Computed values

r2SCAN meta-GGA run on EuAgGa3 (I4mm, No. 107) (remark: not the ground state) finished: net magnetic moment μ = 1.38 μB/atom
r2SCAN meta-GGA run on Ag2HgGeSe3Te (Cm) finished: average volume per atom = 27.8 Å³ per atom
SevenNet-0 (machine-learned potential) run on CrRh3 (Pm-3m), +2.4% uniaxial strain along [111] finished: average volume per atom = 14.0 Å³ per atom
N12 run on FePt5 (Cmmm, No. 65), (010)-layered antiferromagnetic order finished: calculated E_g = 0.00 eV